Relaxed structures from a DFT study of Ca on La's site in LaAlO3 (R-3c)

They can include metastable forms and reference structures, such as a clean host or a free molecule. Learned potentials proposed many of the starting structures, and made any amorphous part.

A periodic cell (Al32CaLa31O96, charge -1), relaxed in DD-r2SCAN (22.6% exact exchange):
160
Lattice="0 0 -13.0462 0 -12.3347 4.3487 -10.6821 6.1673 4.3487" pbc="T T T"
O -1.402 -0.634 -11.941
O -1.258 -7.07 -9.782
O -0.153 -4.627 -9.783
O -3.93 -2.443 -9.779
O -1.26 -2.182 -9.781
O -2.821 -0.001 -9.781
La -0.006 -0.003 -9.793
Al -0.001 -3.084 -8.7
Al -2.671 1.542 -8.7
O -1.414 -8.615 -7.61
O -2.519 -6.17 -7.607
La -0.002 -6.166 -7.61
O -4.083 -3.987 -7.609
O -1.412 -3.725 -7.611
O -5.193 -1.542 -7.609
La -2.671 -1.542 -7.61
O -6.756 0.639 -7.606
O -1.412 0.641 -7.609
O -4.084 0.903 -7.611
O -7.855 3.083 -7.609
La -5.341 3.083 -7.61
O -9.422 5.263 -7.612
Al -0.004 -9.253 -6.524
Al -2.671 -4.626 -6.52
Al -5.342 0 -6.52
Al -0.001 0 -6.52
Al -8.014 4.624 -6.524
O -1.257 -10.153 -5.432
O -3.931 -9.89 -5.436
O -5.494 -7.709 -5.436
La -2.672 -7.709 -5.435
O -0.156 -7.709 -5.436
O -9.269 -5.53 -5.434
O -3.931 -5.529 -5.435
O -6.6 -5.263 -5.436
O -1.257 -5.265 -5.438
O -8.164 -3.083 -5.437
La -5.336 -3.081 -5.427
O -2.821 -3.083 -5.439
La -0.006 -3.081 -5.427
O -6.601 -0.904 -5.436
O -1.26 -0.902 -5.438
O -9.269 -0.636 -5.436
O -3.93 -0.641 -5.44
La -8.012 1.542 -5.435
O -5.493 1.543 -5.436
La -2.671 1.536 -5.427
O -9.27 3.724 -5.434
Al -5.34 -6.167 -4.347
Al -0.004 -6.165 -4.347
Al -8.009 -1.54 -4.347
Al -2.671 -1.542 -4.326
Al -5.342 3.082 -4.347
La -0.002 -9.253 -3.261
O -2.519 -9.249 -3.263
O -4.086 -7.075 -3.26
O -6.754 -6.807 -3.262
O -1.414 -6.804 -3.261
O -10.527 -4.627 -3.26
La -8.012 -4.626 -3.261
O -5.19 -4.628 -3.258
O -1.402 -2.45 -3.279
O -6.755 -2.449 -3.261
O -9.425 -2.179 -3.262
O -4.093 -2.188 -3.281
O -7.857 -0.001 -3.26
O -2.521 0.012 -3.279
O -9.423 2.179 -3.263
O -4.085 2.182 -3.258
O -6.757 2.449 -3.262
O -10.531 4.625 -3.261
La -8.013 4.625 -3.261
La -2.671 -4.594 -3.237
La -5.314 -0.016 -3.237
La -0.028 -0.016 -3.237
Al -2.671 -7.706 -2.175
Al -5.32 -3.073 -2.165
Al -0.02 -3.071 -2.165
Al -8.009 1.54 -2.175
Al -2.673 1.518 -2.165
O -0.153 -10.791 -1.089
O -3.928 -8.613 -1.085
O -6.6 -8.348 -1.088
O -1.258 -8.348 -1.089
O -8.165 -6.167 -1.088
La -5.337 -6.16 -1.087
O -2.825 -6.167 -1.087
La -0.002 -6.164 -1.087
O -6.599 -3.989 -1.086
O -1.245 -4.01 -1.086
O -9.271 -3.722 -1.086
O -3.926 -3.717 -1.088
La -8.008 -1.542 -1.087
O -5.521 -1.542 -1.087
Ca -2.671 -1.541 -1.087
O -0.158 -1.542 -1.087
O -9.271 0.638 -1.087
O -3.927 0.634 -1.086
O -6.599 0.905 -1.087
O -8.165 3.083 -1.086
La -5.337 3.076 -1.087
Al -0.001 -9.255 0.002
Al -8.009 -4.624 0.001
Al -2.673 -4.602 -0.008
Al -5.32 -0.011 -0.008
Al -0.02 -0.013 -0.008
Al -8.014 4.627 0.002
O -1.416 -9.887 1.086
O -5.19 -7.71 1.088
La -2.671 -7.709 1.088
O -6.757 -5.533 1.089
O -1.415 -5.532 1.089
O -9.423 -5.263 1.089
O -4.086 -5.266 1.084
O -7.857 -3.084 1.087
La -5.314 -3.068 1.064
O -2.521 -3.096 1.107
La -0.028 -3.068 1.064
O -9.425 -0.905 1.088
O -4.093 -0.896 1.107
O -6.755 -0.635 1.087
O -10.527 1.542 1.087
La -8.012 1.542 1.088
O -5.19 1.544 1.085
La -2.671 1.51 1.064
O -6.754 3.722 1.088
O -9.422 3.987 1.089
Al -5.342 -6.165 2.174
Al -0.001 -6.164 2.173
Al -8.008 -1.543 2.173
Al -2.671 -1.542 2.153
Al -5.34 3.083 2.174
O -1.245 -11.408 3.261
O -2.825 -9.251 3.261
La -0.002 -9.254 3.262
O -6.6 -7.07 3.263
O -9.27 -6.807 3.261
O -3.928 -6.805 3.261
La -8.012 -4.626 3.262
O -5.493 -4.626 3.262
La -2.671 -4.619 3.253
O -9.269 -2.448 3.263
O -6.601 -2.18 3.263
O -8.164 -0.001 3.263
La -5.336 -0.003 3.254
O -6.6 2.18 3.263
O -9.269 2.447 3.261
La -8.021 4.625 3.262
Al -5.342 -3.083 4.346
Al -2.671 -7.712 4.35
Al -8.015 1.543 4.35
O -4.086 -8.344 5.435
O -7.855 -6.168 5.437
La -5.341 -6.166 5.436
O -9.426 -3.99 5.438
O -6.756 -3.724 5.433
O -10.529 -1.542 5.437
La -8.01 -1.542 5.436
O -9.426 0.905 5.435
Al -8.015 -4.627 6.523

A periodic cell (Al32CaLa31O96, charge -1), relaxed in r2SCAN:
160
Lattice="0 0 -13.1111 0 -12.3986 4.3704 -10.7375 6.1993 4.3704" pbc="T T T"
O -1.416 -0.627 -12.001
O -1.259 -7.117 -9.83
O -0.165 -4.651 -9.832
O -3.944 -2.466 -9.828
O -1.261 -2.182 -9.83
O -2.848 -0.001 -9.83
La -0.006 -0.003 -9.842
Al -0.001 -3.1 -8.743
Al -2.685 1.55 -8.743
O -1.428 -8.671 -7.648
O -2.52 -6.202 -7.644
La -0.002 -6.198 -7.648
O -4.111 -4.018 -7.647
O -1.425 -3.734 -7.649
O -5.208 -1.55 -7.647
La -8.052 -1.55 -7.648
La -2.685 -1.55 -7.648
O -6.797 0.632 -7.644
O -1.425 0.634 -7.647
O -4.111 0.918 -7.649
O -7.884 3.099 -7.647
La -5.369 3.098 -7.648
O -9.477 5.279 -7.65
Al -0.004 -9.301 -6.557
Al -2.685 -4.649 -6.552
Al -5.369 0 -6.552
Al -0.001 0 -6.552
Al -8.055 4.648 -6.556
O -1.258 -10.216 -5.459
O -3.945 -9.93 -5.462
O -5.535 -7.749 -5.463
La -2.686 -7.749 -5.462
O -0.168 -7.749 -5.463
O -9.311 -5.57 -5.461
O -3.945 -5.568 -5.462
O -6.628 -5.28 -5.462
O -1.258 -5.281 -5.465
O -8.219 -3.099 -5.464
La -5.364 -3.096 -5.454
O -2.848 -3.098 -5.467
La -0.006 -3.097 -5.454
O -6.629 -0.919 -5.463
O -1.261 -0.917 -5.465
O -9.311 -0.629 -5.463
O -3.944 -0.633 -5.467
La -2.684 1.543 -5.454
La -8.053 1.55 -5.462
O -5.533 1.551 -5.464
O -9.311 3.733 -5.46
Al -5.367 -6.199 -4.369
Al -0.004 -6.197 -4.368
Al -8.05 -1.548 -4.368
Al -5.369 3.098 -4.369
Al -2.685 -1.55 -4.348
O -2.52 -9.297 -3.279
La -0.002 -9.301 -3.277
O -4.113 -7.123 -3.277
O -6.795 -6.832 -3.279
O -1.428 -6.828 -3.278
O -10.57 -4.651 -3.276
O -5.204 -4.653 -3.274
La -8.054 -4.65 -3.277
La -2.685 -4.618 -3.253
O -6.796 -2.472 -3.277
O -1.416 -2.474 -3.295
O -9.48 -2.181 -3.279
O -4.121 -2.188 -3.297
O -7.886 -0.001 -3.276
La -5.342 -0.016 -3.253
O -2.521 0.011 -3.295
La -0.028 -0.016 -3.253
O -9.478 2.18 -3.279
O -4.113 2.182 -3.274
O -6.798 2.472 -3.279
O -10.573 4.649 -3.277
La -8.055 4.649 -3.277
Al -2.685 -7.746 -2.186
Al -5.347 -3.089 -2.176
Al -0.021 -3.086 -2.176
Al -8.051 1.548 -2.186
Al -2.687 1.525 -2.176
O -0.165 -10.847 -1.094
O -3.943 -8.668 -1.09
O -6.628 -8.38 -1.093
O -1.259 -8.381 -1.094
O -8.219 -6.199 -1.094
La -5.365 -6.192 -1.092
O -2.852 -6.199 -1.093
La -0.002 -6.196 -1.092
O -6.626 -4.02 -1.091
O -1.245 -4.041 -1.091
O -9.313 -3.731 -1.092
O -3.938 -3.722 -1.093
La -8.05 -1.55 -1.092
O -5.562 -1.55 -1.093
Ca -2.685 -1.55 -1.092
O -0.175 -1.55 -1.093
O -9.313 0.631 -1.092
O -3.939 0.623 -1.091
O -6.626 0.921 -1.093
O -8.219 3.099 -1.092
La -5.365 3.092 -1.092
Al -0.001 -9.303 0.002
Al -8.051 -4.648 0.001
Al -2.687 -4.625 -0.009
Al -5.347 -0.011 -0.009
Al -0.021 -0.014 -0.009
Al -8.055 4.651 0.002
O -1.429 -9.928 1.091
O -5.205 -7.75 1.094
La -2.685 -7.749 1.093
O -6.798 -5.573 1.094
O -1.429 -5.571 1.094
O -9.478 -5.28 1.094
O -4.113 -5.283 1.089
O -7.886 -3.1 1.093
La -5.342 -3.084 1.069
O -2.521 -3.112 1.112
La -0.028 -3.084 1.069
O -9.48 -0.92 1.094
O -4.12 -0.912 1.112
O -6.796 -0.628 1.092
La -8.054 1.55 1.093
La -2.685 1.518 1.069
O -10.57 1.551 1.093
O -5.204 1.552 1.09
O -6.795 3.731 1.094
O -9.477 4.019 1.095
Al -5.369 -6.197 2.184
Al -0.001 -6.195 2.184
Al -8.05 -1.551 2.184
Al -2.685 -1.55 2.164
Al -5.367 3.099 2.184
O -1.245 -11.456 3.278
O -2.852 -9.299 3.278
La -0.002 -9.302 3.278
O -6.628 -7.118 3.279
O -9.312 -6.832 3.277
O -3.943 -6.83 3.277
La -8.053 -4.65 3.278
O -5.533 -4.651 3.279
La -2.684 -4.643 3.27
O -9.311 -2.47 3.279
O -6.629 -2.18 3.279
O -8.219 0 3.279
La -5.364 -0.004 3.27
O -6.628 2.181 3.279
O -9.311 2.471 3.277
La -8.062 4.649 3.278
Al -2.685 -7.752 4.372
Al -5.369 -3.1 4.368
Al -8.056 1.551 4.372
O -4.113 -8.377 5.462
O -7.884 -6.2 5.464
La -5.369 -6.198 5.463
O -9.481 -4.021 5.465
O -6.797 -3.733 5.46
O -10.572 -1.55 5.464
O -9.481 0.92 5.461
Al -8.056 -4.651 6.555

A periodic cell (Al32CaLa31O96, charge +1, net moment 2 μB), relaxed in HSEsol:
160
Lattice="0 0 -12.9794 0 -12.2856 4.3265 -10.6397 6.1428 4.3265" pbc="T T T"
O -1.431 -0.588 -11.894
Al 0 -6.146 -10.81
O -1.265 -2.291 -9.879
La -0.014 -0.007 -9.751
O -1.235 -7.076 -9.727
O -0.112 -4.664 -9.665
La -2.672 -4.635 -9.703
O -2.771 -0.061 -9.656
O -6.549 2.144 -9.73
Al -0.007 -3.086 -8.672
Al -7.974 1.537 -8.652
Al -2.659 1.534 -8.653
Al -5.319 -3.068 -8.647
O -4.083 -8.283 -7.57
La -5.316 -6.139 -7.566
O -2.554 -6.095 -7.631
O -6.736 -3.673 -7.559
O -1.429 -3.67 -7.572
La -7.977 -1.538 -7.567
O -5.199 -1.487 -7.642
La -2.666 -1.526 -7.572
O -4.089 0.937 -7.572
O -7.852 3.106 -7.63
La -5.318 3.066 -7.572
O -9.437 5.233 -7.592
O -1.428 -8.533 -7.507
O -4.072 -3.891 -7.471
O -6.753 0.681 -7.506
O -1.434 0.686 -7.501
Al -5.313 -9.217 -6.492
Al 0 -9.217 -6.49
Al -7.977 -4.603 -6.485
Al -2.645 -4.61 -6.472
Al -5.32 -0.002 -6.49
Al -0.005 0 -6.497
Al -7.988 4.592 -6.507
O -3.888 -9.905 -5.473
O -1.226 -5.308 -5.478
O -9.206 -0.689 -5.476
O -3.883 -0.703 -5.488
O -1.228 -10.16 -5.408
La -7.939 -7.676 -5.421
O -5.435 -7.712 -5.353
La -2.655 -7.689 -5.408
O -3.885 -5.524 -5.384
O -6.539 -5.268 -5.431
La -5.308 -3.063 -5.393
O -6.548 -0.945 -5.408
O -1.221 -0.944 -5.391
La -7.975 1.525 -5.409
O -9.234 3.673 -5.432
O -0.121 -7.73 -5.341
O -8.108 -3.119 -5.344
O -2.704 -3.122 -5.265
O -5.438 1.485 -5.345
Al -5.304 -6.144 -4.31
Al -7.979 -1.538 -4.327
Al -2.677 -1.501 -4.304
Al -5.323 3.063 -4.325
O -2.534 -9.17 -3.311
O -10.501 -4.571 -3.304
O -4.097 -2.127 -3.25
O -7.857 0.04 -3.309
O -2.541 0.062 -3.324
La -7.986 4.605 -3.251
O -10.555 4.652 -3.345
La -0.001 -9.218 -3.25
O -4.086 -7.005 -3.186
O -6.748 -6.743 -3.245
O -1.425 -6.738 -3.238
La -7.986 -4.598 -3.245
O -5.135 -4.569 -3.224
La -2.636 -4.617 -3.228
O -6.753 -2.406 -3.187
O -9.408 -2.135 -3.246
La -10.637 -0.006 -3.245
La -5.311 0.013 -3.226
O -9.406 2.234 -3.186
O -4.083 2.229 -3.185
O -6.746 2.465 -3.247
O -1.406 -2.325 -3.092
Al -2.665 -7.684 -2.165
Al -5.324 -3.03 -2.156
Al -7.974 1.531 -2.168
Al -2.661 1.523 -2.159
La -2.658 -10.746 -1.083
O -3.903 -8.614 -1.086
O -6.565 -8.364 -1.137
O -1.243 -8.362 -1.139
O -8.129 -6.186 -1.06
La -5.344 -6.178 -1.069
O -1.189 -4.085 -1.082
O -6.534 -4.01 -1.069
O -9.205 -3.753 -1.147
O -3.85 -3.704 -1.081
O -0.19 -1.59 -1.084
La -7.984 -1.536 -1.078
Ca -2.723 -1.426 -1.081
O -9.215 0.602 -1.09
O -3.901 0.612 -1.082
O -6.557 0.846 -1.14
La -10.611 3.067 -1.114
La -5.317 3.065 -1.082
O -0.112 -10.791 -1.025
O -2.813 -6.182 -1.027
O -5.456 -1.58 -1.014
O -8.092 3.025 -1.024
Al -0.002 -9.214 0
Al -2.638 -4.652 -0.001
Al -7.986 -4.608 -0.005
Al -10.638 -0.002 -0.007
Al -5.31 -0.006 -0.005
O -2.605 -3.017 0.927
O -5.205 -7.642 1.022
O -7.87 -3.033 1.025
O -10.533 1.603 0.988
O -5.21 1.578 1.022
O -1.422 -9.817 1.08
La -2.673 -7.697 1.095
O -6.759 -5.47 1.137
O -9.412 -5.218 1.068
O -4.092 -5.211 1.083
La -5.34 -3.064 1.093
La -0.005 -3.097 1.063
O -9.408 -0.838 1.142
O -6.748 -0.606 1.082
La -7.959 1.537 1.068
La -2.677 1.533 1.062
O -6.741 3.758 1.141
O -9.402 4.009 1.079
O -1.443 -5.435 1.174
O -4.104 -0.84 1.161
Al -2.683 -1.505 2.14
Al -5.322 -6.147 2.165
Al -7.98 -1.534 2.162
Al -10.613 3.029 2.164
O -1.224 -11.422 3.176
La 0.001 -9.212 3.24
O -6.555 -7.076 3.245
O -9.21 -6.837 3.165
O -3.895 -6.837 3.186
La -7.979 -4.61 3.245
O -9.221 -2.458 3.245
O -3.893 -2.487 3.228
O -6.559 -2.228 3.187
La -10.616 -0.043 3.245
La -5.326 -0.001 3.246
O -9.2 2.416 3.189
O -2.775 -9.256 3.302
O -5.434 -4.657 3.324
O -8.097 -0.034 3.302
Al -0.036 -12.263 4.318
Al -7.976 -7.68 4.324
Al -2.66 -7.686 4.331
O -10.532 -1.487 5.347
La -10.637 -6.122 5.396
O -7.844 -6.097 5.353
O -9.414 0.935 5.4
O -9.4 -3.916 5.464
O -9.22 -5.562 7.558

A periodic cell (Al32CaLa31O96, net moment 1 μB), relaxed in HSEsol:
160
Lattice="0 0 -12.9794 0 -12.2856 4.3265 -10.6397 6.1428 4.3265" pbc="T T T"
O -1.423 -0.589 -11.88
Al -0.002 -6.146 -10.809
Al -5.314 3.069 -10.815
O -1.238 -2.21 -9.779
O -1.229 -7.083 -9.724
O -0.141 -4.644 -9.677
O -3.893 -2.478 -9.725
O -2.797 -0.045 -9.669
La -0.016 -0.01 -9.737
Al -0.003 -3.072 -8.652
Al -2.662 1.534 -8.651
Al -2.66 -7.684 -8.647
Al -5.319 -3.065 -8.642
Al -7.981 1.539 -8.644
O -4.087 -8.275 -7.565
La -5.314 -6.135 -7.567
O -2.536 -6.1 -7.623
La -0.004 -6.146 -7.568
O -6.742 -3.669 -7.562
O -1.426 -3.665 -7.555
La -7.977 -1.534 -7.565
O -5.192 -1.489 -7.629
La -2.665 -1.529 -7.575
O -4.087 0.941 -7.563
O -7.825 3.099 -7.616
La -5.319 3.071 -7.565
O -9.44 5.214 -7.596
O -1.43 -8.548 -7.512
O -4.077 -3.902 -7.471
O -6.753 0.669 -7.511
O -1.43 0.666 -7.511
Al -0.002 -9.218 -6.485
Al -7.98 -4.61 -6.488
Al -2.646 -4.612 -6.467
Al -5.321 -0.003 -6.485
Al -7.986 4.591 -6.501
O -3.892 -9.889 -5.458
O -6.55 -5.28 -5.456
O -1.219 -5.299 -5.474
O -9.207 -0.669 -5.458
O -3.886 -0.692 -5.475
O -1.231 -10.16 -5.404
La -7.945 -7.677 -5.413
O -5.448 -7.715 -5.351
La -2.656 -7.685 -5.405
O -3.887 -5.538 -5.395
La -5.314 -3.071 -5.385
O -1.221 -0.95 -5.388
O -6.552 -0.945 -5.405
La -7.974 1.528 -5.405
La -2.659 1.536 -5.403
O -9.222 3.669 -5.419
O -0.136 -7.723 -5.344
O -8.117 -3.116 -5.348
O -2.719 -3.124 -5.262
O -5.453 1.491 -5.347
Al -5.318 -6.141 -4.32
Al -0.006 -6.143 -4.325
Al -7.978 -1.536 -4.32
Al -2.678 -1.503 -4.297
Al -5.322 3.068 -4.322
O -2.523 -9.172 -3.301
O -10.488 -4.578 -3.288
O -5.19 -4.57 -3.291
O -4.1 -2.131 -3.252
O -7.843 0.037 -3.294
O -2.53 0.068 -3.331
O -10.503 4.642 -3.294
La -0.001 -9.214 -3.245
O -4.091 -7.002 -3.184
O -6.757 -6.744 -3.248
O -1.432 -6.733 -3.233
La -7.975 -4.595 -3.24
La -2.683 -4.608 -3.191
O -6.754 -2.407 -3.186
O -9.41 -2.133 -3.241
La -5.305 -0.001 -3.214
O -9.409 2.207 -3.191
O -4.09 2.213 -3.184
O -6.75 2.474 -3.242
O -1.412 -2.33 -3.091
Al -2.663 -7.681 -2.158
Al -7.975 1.532 -2.162
Al -2.662 1.512 -2.151
Al -10.638 6.141 -2.158
Al -5.307 -3.063 -2.149
O -3.898 -8.622 -1.085
O -1.235 -8.356 -1.131
O -6.557 -8.346 -1.126
O -8.148 -6.181 -1.062
La 0.001 -6.172 -1.068
La -5.319 -6.145 -1.071
O -1.207 -4.063 -1.078
O -6.557 -4.017 -1.08
O -9.211 -3.735 -1.129
O -3.891 -3.748 -1.131
O -0.206 -1.583 -1.083
La -7.977 -1.54 -1.077
O -9.211 0.601 -1.077
O -3.892 0.587 -1.078
O -6.551 0.867 -1.127
La -10.62 3.063 -1.105
La -5.312 3.065 -1.08
O -0.132 -10.789 -1.026
O -2.806 -6.19 -1.015
O -5.478 -1.579 -1.017
Ca -2.768 -1.546 -1.007
O -8.11 3.034 -1.029
Al -0.001 -9.217 0.005
Al -7.987 -4.606 -0.003
Al -2.664 -4.595 0.002
Al -5.307 -0.008 -0.001
Al -0.037 0.021 -0.001
O -5.186 -7.641 1.029
O -7.849 -3.033 1.032
O -2.527 -3.042 1.041
O -10.525 1.596 1.008
O -5.19 1.574 1.03
La -0.007 -12.27 1.078
O -1.425 -9.811 1.088
La -7.98 -7.675 1.08
La -2.667 -7.682 1.09
O -6.758 -5.48 1.13
O -1.439 -5.478 1.15
O -9.408 -5.208 1.081
O -4.095 -5.204 1.09
La -5.311 -3.059 1.074
La -0.051 -3.095 1.095
O -9.414 -0.852 1.142
O -6.752 -0.594 1.087
La -7.966 1.537 1.075
La -2.674 1.517 1.067
O -6.743 3.743 1.135
O -9.405 4.008 1.088
O -4.104 -0.865 1.156
Al -2.665 -1.538 2.15
Al -5.32 -6.145 2.167
Al -7.98 -1.533 2.166
Al -10.622 3.032 2.173
O -1.216 -11.398 3.191
La 0 -9.215 3.245
O -6.551 -7.08 3.245
O -9.205 -6.812 3.192
O -3.889 -6.82 3.193
La -7.974 -4.608 3.246
La -2.666 -4.613 3.246
O -9.216 -2.469 3.246
O -6.555 -2.21 3.196
La -5.318 -0.006 3.246
O -6.555 2.137 3.244
O -9.211 2.427 3.208
O -2.794 -9.256 3.304
O -5.445 -4.651 3.319
O -8.119 -0.03 3.302
Al -7.978 -7.677 4.329
O -7.835 -6.104 5.355
O -10.505 -1.5 5.36
O -9.414 0.939 5.412
O -9.403 -3.935 5.46
O -9.223 -5.567 7.561

A periodic cell (Al32CaLa31O96, charge -1), relaxed in HSEsol:
160
Lattice="0 0 -12.9794 0 -12.2856 4.3265 -10.6397 6.1428 4.3265" pbc="T T T"
O -1.405 -0.612 -11.876
O -1.242 -7.061 -9.732
O -0.172 -4.61 -9.73
O -3.903 -2.452 -9.729
O -1.245 -2.158 -9.732
O -2.829 -0.003 -9.727
La -0.006 -0.003 -9.743
Al -0.001 -3.072 -8.655
Al -2.66 1.536 -8.655
O -1.42 -8.597 -7.569
O -2.49 -6.144 -7.57
La -0.002 -6.141 -7.571
O -4.078 -3.987 -7.568
O -1.416 -3.692 -7.571
La -7.978 -1.536 -7.571
O -5.153 -1.534 -7.573
La -2.661 -1.536 -7.571
O -6.74 0.622 -7.565
O -1.416 0.624 -7.568
O -4.078 0.919 -7.571
O -7.804 3.073 -7.573
La -5.32 3.07 -7.571
O -9.395 5.227 -7.571
Al -0.004 -9.217 -6.491
Al -2.66 -4.607 -6.486
Al -5.32 0 -6.486
Al -0.001 0 -6.486
Al -7.982 4.606 -6.49
O -1.242 -10.132 -5.406
O -3.904 -9.835 -5.41
O -5.492 -7.68 -5.405
La -2.661 -7.679 -5.408
O -0.175 -7.68 -5.405
O -9.221 -5.528 -5.407
O -3.905 -5.526 -5.408
O -6.563 -5.227 -5.41
O -1.242 -5.228 -5.412
O -8.151 -3.072 -5.407
La -5.315 -3.068 -5.399
O -2.829 -3.072 -5.41
La -0.006 -3.069 -5.399
O -6.564 -0.919 -5.409
O -1.245 -0.917 -5.412
O -9.221 -0.618 -5.411
O -3.903 -0.623 -5.416
La -7.98 1.536 -5.408
O -5.49 1.535 -5.406
La -2.66 1.529 -5.399
O -9.222 3.69 -5.407
Al -5.319 -6.142 -4.325
Al -0.004 -6.14 -4.324
Al -7.977 -1.534 -4.324
Al -2.66 -1.536 -4.307
Al -5.32 3.069 -4.325
O -2.49 -9.21 -3.25
O -1.405 -2.456 -3.263
O -4.089 -2.161 -3.267
O -2.491 0.016 -3.269
La -0.002 -9.216 -3.244
O -4.08 -7.063 -3.242
O -6.737 -6.761 -3.245
O -1.42 -6.756 -3.244
O -10.465 -4.606 -3.247
La -7.98 -4.607 -3.244
O -5.15 -4.609 -3.244
La -2.661 -4.576 -3.221
O -6.739 -2.455 -3.242
O -9.399 -2.151 -3.245
O -7.806 0.001 -3.246
La -5.294 -0.015 -3.221
La -0.027 -0.015 -3.221
O -9.396 2.155 -3.244
O -4.08 2.159 -3.238
O -6.74 2.459 -3.245
O -10.469 4.609 -3.247
La -7.982 4.607 -3.244
Al -2.661 -7.676 -2.164
Al -5.3 -3.062 -2.154
Al -0.019 -3.059 -2.155
Al -7.978 1.534 -2.164
Al -2.662 1.513 -2.154
O -0.172 -10.751 -1.08
O -3.902 -8.598 -1.08
O -6.563 -8.299 -1.084
O -1.242 -8.3 -1.085
O -8.152 -6.144 -1.079
La -5.316 -6.136 -1.081
O -2.834 -6.145 -1.078
La -0.002 -6.141 -1.081
O -6.562 -3.992 -1.081
O -1.229 -4.015 -1.081
O -9.224 -3.692 -1.083
O -3.899 -3.685 -1.084
La -7.978 -1.536 -1.081
O -5.52 -1.538 -1.079
Ca -2.66 -1.537 -1.081
O -0.179 -1.537 -1.079
O -9.224 0.617 -1.082
O -3.899 0.609 -1.081
O -6.562 0.917 -1.084
O -8.152 3.069 -1.078
La -5.316 3.064 -1.081
Al -0.001 -9.218 0.002
Al -7.978 -4.606 0.001
Al -2.662 -4.585 -0.008
Al -5.3 -0.01 -0.008
Al -0.019 -0.013 -0.008
Al -7.982 4.608 0.002
O -1.421 -9.828 1.082
O -5.15 -7.677 1.08
La -2.661 -7.678 1.082
O -6.74 -5.527 1.085
O -1.421 -5.526 1.085
O -9.395 -5.223 1.085
O -4.08 -5.227 1.078
O -7.806 -3.069 1.079
La -5.294 -3.056 1.059
O -2.491 -3.084 1.101
La -0.028 -3.056 1.058
O -9.399 -0.917 1.085
O -4.089 -0.907 1.107
O -6.739 -0.613 1.082
O -10.465 1.538 1.079
La -7.98 1.536 1.082
O -5.15 1.541 1.076
La -2.661 1.505 1.058
O -6.737 3.692 1.085
O -9.394 3.99 1.085
Al -2.66 -1.536 2.144
Al -5.321 -6.141 2.162
Al -0.001 -6.139 2.162
Al -7.977 -1.537 2.162
Al -5.319 3.071 2.162
O -1.229 -11.346 3.242
O -2.834 -9.216 3.247
La -0.002 -9.217 3.245
O -6.563 -7.062 3.246
O -9.222 -6.765 3.242
O -3.902 -6.763 3.242
La -7.98 -4.608 3.245
O -5.49 -4.61 3.248
La -2.66 -4.601 3.237
O -9.221 -2.457 3.246
O -6.564 -2.156 3.244
O -8.151 -0.003 3.249
La -5.315 -0.004 3.237
O -6.563 2.152 3.245
O -9.221 2.453 3.242
La -7.988 4.607 3.245
Al -2.661 -7.682 4.328
Al -5.32 -3.071 4.324
Al -7.983 1.537 4.328
O -4.08 -8.291 5.409
O -7.804 -6.141 5.406
La -5.32 -6.141 5.409
O -9.4 -3.99 5.412
O -6.74 -3.69 5.405
O -10.467 -1.534 5.406
O -9.4 0.922 5.407
Al -7.983 -4.609 6.489
